DFT results

Li4PdCrO6 (space group C2) | r2SCAN+rVV10 (remark: the magnetic order is undecided) | maximum magnetic moment on an individual atom 1.67 μ_B | saturation magnetization 0.23 T | lowest energy among non-FM spin configurations, referenced to FM 0.0 meV per magnetic atom
β-VO(SO₄) | r2SCAN+U | maximum magnetic moment on an individual atom 0.74 μ_B | saturation magnetization 0.00 T | lowest energy among non-FM spin configurations, referenced to FM -3 meV per magnetic atom
Ca₈GaCr₇F₄₀ (space group P1̄) | r2SCAN+U (remark: the magnetic order is undecided) | maximum magnetic moment on an individual atom 2.38 μ_B | saturation magnetization 0.04 T | lowest energy among non-FM spin configurations, referenced to FM -2 meV per magnetic atom
GeVO₂ (space group R3̄m) | r2SCAN meta-GGA | maximum magnetic moment on an individual atom 1.39 μ_B | saturation magnetization 0.00 T | absolute spin polarisation at the Fermi level 0.00 %
CrV₂O₅ (space group C2/c) | r2SCAN meta-GGA | maximum magnetic moment on an individual atom 2.48 μ_B | saturation magnetization 0.87 T | lowest energy among non-FM spin configurations, referenced to FM 5 meV per magnetic atom
CaGdZn₄ (space group Imm2) | r2SCAN meta-GGA | maximum magnetic moment on an individual atom 7.19 μ_B | saturation magnetization 0.00 T | absolute spin polarisation at the Fermi level 0.00 % | lowest energy among non-FM spin configurations, referenced to FM -9 meV per magnetic atom
Hf2CoPd (space group C2/m) | r2SCAN meta-GGA | maximum magnetic moment on an individual atom 0.76 μ_B | saturation magnetization 0.00 T | absolute spin polarisation at the Fermi level 0.00 % | lowest energy among non-FM spin configurations, referenced to FM -12 meV per magnetic atom
IrCu (space group R3̄m) | r2SCAN meta-GGA (remark: the magnetic order is undecided) | maximum magnetic moment on an individual atom 0.31 μ_B | saturation magnetization 0.17 T | absolute spin polarisation at the Fermi level 9 % | lowest energy among non-FM spin configurations, referenced to FM 4 meV per magnetic atom
FeSb₂O₆ (space group P4₂/mnm) | r2SCAN meta-GGA (remark: the magnetic order is undecided) | maximum magnetic moment on an individual atom 3.54 μ_B | saturation magnetization 0.47 T | absolute spin polarisation at the Fermi level 85 % | lowest energy among non-FM spin configurations, referenced to FM 3 meV per magnetic atom
Ti₃V₂Ge₃ (space group P6₃/mcm) | r2SCAN+rVV10 | maximum magnetic moment on an individual atom 1.06 μ_B | saturation magnetization 0.00 T | absolute spin polarisation at the Fermi level 0.00 % | lowest energy among non-FM spin configurations, referenced to FM -46 meV per magnetic atom
Zr₄FeZn₃ (space group P4/mmm) | r2SCAN meta-GGA (remark: the magnetic order is undecided) | maximum magnetic moment on an individual atom 1.81 μ_B | saturation magnetization 0.00 T | absolute spin polarisation at the Fermi level 0.00 % | lowest energy among non-FM spin configurations, referenced to FM -3 meV per magnetic atom
Sc₇Cr₈RhTe₈O₄₈ (space group P1̄) | r2SCAN+U | maximum magnetic moment on an individual atom 2.41 μ_B | saturation magnetization 0.00 T | lowest energy among non-FM spin configurations, referenced to FM -7 meV per magnetic atom